Calculated properties

low quartz (silicon dioxide), Hf_Si–F_O complex, ground-state structure at each charge state q by HSE (remark: not checked against measurements) => shift of the defect formation energy on -1.5% hydrostatic volume change, q = +1, Fermi level pinned at the valence band maximum 27 meV, shift of the defect formation energy on +1.5% hydrostatic volume change, q = +1, Fermi level pinned at the valence band maximum -18 meV, formation energy at -2% (001) biaxial strain relative to the unstrained crystal, charge state +1, Fermi level at the valence band maximum 71 meV, formation energy at +2% (001) biaxial strain relative to the unstrained crystal, charge state +1, Fermi level at the valence band maximum -12 meV, ΔE_form (-1% strain, uniaxial stress ∥ [100], q = +1, EF at VBM, most stable orientation) -34 meV, ΔE_form (+1% strain, uniaxial stress ∥ [100], q = +1, EF at VBM, most stable orientation) -47 meV
cassiterite (stannic oxide), Pt_Sn center, ground-state structure at each charge state q by HSE (remark: not checked against measurements) => change in defect formation energy at -1.5% volumetric strain under hydrostatic deformation, charge state 0 -76 meV, change in defect formation energy at +1.5% volumetric strain under hydrostatic deformation, charge state 0 74 meV, formation energy at -2% (001) biaxial strain relative to the unstrained crystal, q = 0 -148 meV, formation energy at +2% (001) biaxial strain relative to the unstrained crystal, q = 0 143 meV, ΔE^f (q = 0, σ ∥ [100], ε = -1%) -16 meV, ΔE^f (q = 0, σ ∥ [100], ε = +1%) 15 meV
monoclinic gallia, V_Ga–Hf_Ga complex, ground-state structure at each charge state q by HSE (remark: not checked against measurements) => shift of the defect formation energy on -1.5% hydrostatic volume change, q = -2, Fermi level pinned at the valence band maximum 148 meV, shift of the defect formation energy on +1.5% hydrostatic volume change, q = -2, Fermi level pinned at the valence band maximum -161 meV, formation energy at -2% (001) biaxial strain relative to the unstrained crystal, charge state -2, Fermi level at the valence band maximum 40 meV, formation energy at +2% (001) biaxial strain relative to the unstrained crystal, charge state -2, Fermi level at the valence band maximum -375 meV, formation energy relative to the unstrained crystal at -1% strain under [100] uniaxial stress, charge -2, Fermi energy at the valence band edge 82 meV, formation energy relative to the unstrained crystal at +1% strain under [100] uniaxial stress, charge -2, Fermi energy at the valence band edge -96 meV
3C-silicon carbide (space group F-43m), Ag_Si center, ground-state structure at each charge state q by HSE (remark: not checked against measurements) => shift of the defect formation energy on -1.5% hydrostatic volume change, q = +1, Fermi level pinned at the valence band maximum 176 meV, shift of the defect formation energy on +1.5% hydrostatic volume change, q = +1, Fermi level pinned at the valence band maximum -172 meV, ΔEf at -2% biaxial strain in the (001) plane, lowest-energy defect orientation, q = +1, EF = E_VBM 318 meV, ΔEf at +2% biaxial strain in the (001) plane, lowest-energy defect orientation, q = +1, EF = E_VBM -230 meV, ΔE_form (-1% strain, uniaxial stress ∥ [110], q = +1, EF at VBM, most stable orientation) 111 meV, ΔE_form (+1% strain, uniaxial stress ∥ [110], q = +1, EF at VBM, most stable orientation) -68 meV
bixbyite yttrium(III) oxide, Zr_Y–Si_Y complex, ground-state structure at each charge state q by HSE (remark: not checked against measurements) => change in defect formation energy at -1.5% volumetric strain under hydrostatic deformation, charge state 0 -132 meV, change in defect formation energy at +1.5% volumetric strain under hydrostatic deformation, charge state 0 120 meV, formation energy relative to the unstrained crystal at -2% biaxial strain in the (001) plane, most stable orientation, defect charge 0 -281 meV, formation energy relative to the unstrained crystal at +2% biaxial strain in the (001) plane, most stable orientation, defect charge 0 26 meV, formation energy at -1% strain under [110] uniaxial stress relative to the unstrained crystal, charge state 0, energetically most favourable orientation -131 meV, formation energy at +1% strain under [110] uniaxial stress relative to the unstrained crystal, charge state 0, energetically most favourable orientation -48 meV
α-gallium(III) nitride, Zn_Ga–Si_Ga complex, ground-state structure at each charge state q by HSE (remark: not checked against measurements) => change in defect formation energy at -1.5% volumetric strain under hydrostatic deformation, charge state 0 -74 meV, change in defect formation energy at +1.5% volumetric strain under hydrostatic deformation, charge state 0 70 meV, formation energy at -2% (001) biaxial strain relative to the unstrained crystal, q = 0 -152 meV, formation energy at +2% (001) biaxial strain relative to the unstrained crystal, q = 0 124 meV, formation energy at -1% strain under [100] uniaxial stress relative to the unstrained crystal, charge state 0, energetically most favourable orientation -28 meV, formation energy at +1% strain under [100] uniaxial stress relative to the unstrained crystal, charge state 0, energetically most favourable orientation 15 meV
sphalerite (zinc(II) sulfide), Ti_Zn center, ground-state structure at each charge state q by HSE (remark: not checked against measurements) => shift of the defect formation energy on -1.5% hydrostatic volume change, q = +1, Fermi level pinned at the valence band maximum 59 meV, shift of the defect formation energy on +1.5% hydrostatic volume change, q = +1, Fermi level pinned at the valence band maximum -57 meV, ΔEf at -2% biaxial strain in the (001) plane, lowest-energy defect orientation, q = +1, EF = E_VBM 89 meV, ΔEf at +2% biaxial strain in the (001) plane, lowest-energy defect orientation, q = +1, EF = E_VBM 10 meV, ΔE_form (-1% strain, uniaxial stress ∥ [110], q = +1, EF at VBM, most stable orientation) 51 meV, ΔE_form (+1% strain, uniaxial stress ∥ [110], q = +1, EF at VBM, most stable orientation) 5 meV
diamond-cubic Ge (space group Fd-3m), Bi on Ge's site next to P on Ge's site, in its lowest form at each charge by HSE => change in defect formation energy at -1.5% volumetric strain under hydrostatic deformation, charge state 0 75 meV, change in defect formation energy at +1.5% volumetric strain under hydrostatic deformation, charge state 0 -76 meV, formation energy relative to the unstrained crystal at -2% biaxial strain in the (001) plane, most stable orientation, defect charge 0 109 meV, formation energy relative to the unstrained crystal at +2% biaxial strain in the (001) plane, most stable orientation, defect charge 0 -150 meV, formation energy at -1% strain under [110] uniaxial stress relative to the unstrained crystal, charge state 0, energetically most favourable orientation 4 meV, formation energy at +1% strain under [110] uniaxial stress relative to the unstrained crystal, charge state 0, energetically most favourable orientation -60 meV
diamond (carbon), V_C–S_C complex, ground-state structure at each charge state q by HSE => shift of the defect formation energy on -1.5% hydrostatic volume change, q = -1, Fermi level pinned at the valence band maximum 114 meV, shift of the defect formation energy on +1.5% hydrostatic volume change, q = -1, Fermi level pinned at the valence band maximum -120 meV, ΔEf at -2% biaxial strain in the (001) plane, lowest-energy defect orientation, q = -1, EF = E_VBM 85 meV, ΔEf at +2% biaxial strain in the (001) plane, lowest-energy defect orientation, q = -1, EF = E_VBM -572 meV, ΔE_form (-1% strain, uniaxial stress ∥ [110], q = -1, EF at VBM, most stable orientation) -117 meV, ΔE_form (+1% strain, uniaxial stress ∥ [110], q = -1, EF at VBM, most stable orientation) -263 meV
wurtzite aluminum nitride (space group P6_3mc), N_i–Hf_Al complex, ground-state structure at each charge state q by HSE (remark: not checked against measurements) => shift of the defect formation energy on -1.5% hydrostatic volume change, q = +1, Fermi level pinned at the valence band maximum 346 meV, shift of the defect formation energy on +1.5% hydrostatic volume change, q = +1, Fermi level pinned at the valence band maximum -344 meV, formation energy at -2% (001) biaxial strain relative to the unstrained crystal, charge state +1, Fermi level at the valence band maximum 777 meV, formation energy at +2% (001) biaxial strain relative to the unstrained crystal, charge state +1, Fermi level at the valence band maximum -729 meV, ΔE_form (-1% strain, uniaxial stress ∥ [100], q = +1, EF at VBM, most stable orientation) 60 meV, ΔE_form (+1% strain, uniaxial stress ∥ [100], q = +1, EF at VBM, most stable orientation) -170 meV
MgO (space group Fm-3m), Ga on Mg's site next to Li on Mg's site, in its lowest form at each charge by HSE (remark: the supercell may bias an open shell's anisotropy; not checked against measurements) => shift of the defect formation energy on -1.5% hydrostatic volume change, q = +1, Fermi level pinned at the valence band maximum -12 meV, shift of the defect formation energy on +1.5% hydrostatic volume change, q = +1, Fermi level pinned at the valence band maximum 9 meV, ΔEf at +2% biaxial strain in the (001) plane, lowest-energy defect orientation, q = +1, EF = E_VBM 12 meV, ΔE_form (+1% strain, uniaxial stress ∥ [110], q = +1, EF at VBM, most stable orientation) 35 meV
zinc-blende gallium antimonide, Ga_Sb–Ga_Sb complex, ground-state structure at each charge state q by HSE (remark: it may have changed its form; not checked against measurements) => shift of the defect formation energy on -1.5% hydrostatic volume change, q = -2, Fermi level pinned at the valence band maximum -70 meV, ΔEf at -2% biaxial strain in the (001) plane, lowest-energy defect orientation, q = -2, EF = E_VBM -478 meV, ΔE_form (-1% strain, uniaxial stress ∥ [110], q = -2, EF at VBM, most stable orientation) -257 meV
rhombohedral perovskite lanthanum aluminum oxide, V_Al–Mg_Al complex, ground-state structure at each charge state q by HSE (remark: rough, as the host's stress is far from linear; not checked against measurements) => shift of the defect formation energy on -1.5% hydrostatic volume change, q = -2, Fermi level pinned at the valence band maximum 241 meV, shift of the defect formation energy on +1.5% hydrostatic volume change, q = -2, Fermi level pinned at the valence band maximum -259 meV, formation energy at +2% (001) biaxial strain relative to the unstrained crystal, charge state -2, Fermi level at the valence band maximum -964 meV, ΔE_form (-1% strain, uniaxial stress ∥ [100], q = -2, EF at VBM, most stable orientation) -92 meV, ΔE_form (+1% strain, uniaxial stress ∥ [100], q = -2, EF at VBM, most stable orientation) -160 meV
monoclinic zirconium oxide (space group P2_1/c), Mg_Zr–C_O complex, ground-state structure at each charge state q by HSE (remark: not checked against measurements) => shift of the defect formation energy on -1.5% hydrostatic volume change, q = +4, Fermi level pinned at the valence band maximum 211 meV, shift of the defect formation energy on +1.5% hydrostatic volume change, q = +4, Fermi level pinned at the valence band maximum -281 meV, formation energy at -2% (001) biaxial strain relative to the unstrained crystal, charge state +4, Fermi level at the valence band maximum -152 meV, formation energy at +2% (001) biaxial strain relative to the unstrained crystal, charge state +4, Fermi level at the valence band maximum -359 meV, formation energy relative to the unstrained crystal at -1% strain under [100] uniaxial stress, charge +4, Fermi energy at the valence band edge -41 meV, formation energy relative to the unstrained crystal at +1% strain under [100] uniaxial stress, charge +4, Fermi energy at the valence band edge 11 meV
ordered Hf0.5Zr0.5O2 (space group Pc), Ta_Hf–F_O complex, ordered alloy, lowest-energy configuration for each charge state by HSE (remark: the pair may not be bound; not checked against measurements) => shift of the defect formation energy on -1.5% hydrostatic volume change, q = +2, Fermi level pinned at the valence band maximum -27 meV, shift of the defect formation energy on +1.5% hydrostatic volume change, q = +2, Fermi level pinned at the valence band maximum 8 meV, formation energy at -2% (001) biaxial strain relative to the unstrained crystal, charge state +2, Fermi level at the valence band maximum -22 meV, formation energy at +2% (001) biaxial strain relative to the unstrained crystal, charge state +2, Fermi level at the valence band maximum -65 meV, formation energy relative to the unstrained crystal at -1% strain under [100] uniaxial stress, charge +2, Fermi energy at the valence band edge 56 meV, formation energy relative to the unstrained crystal at +1% strain under [100] uniaxial stress, charge +2, Fermi energy at the valence band edge -60 meV
wurtzite ZnO (space group P63mc), Ag on Zn's site next to Li on Zn's site, in its lowest form at each charge by HSE (remark: not checked against measurements) => shift of the defect formation energy on -1.5% hydrostatic volume change, q = -1, Fermi level pinned at the valence band maximum 31 meV, shift of the defect formation energy on +1.5% hydrostatic volume change, q = -1, Fermi level pinned at the valence band maximum -42 meV, formation energy at -2% (001) biaxial strain relative to the unstrained crystal, charge state -1, Fermi level at the valence band maximum -30 meV, ΔE_form (-1% strain, uniaxial stress ∥ [100], q = -1, EF at VBM, most stable orientation) -19 meV, ΔE_form (+1% strain, uniaxial stress ∥ [100], q = -1, EF at VBM, most stable orientation) -24 meV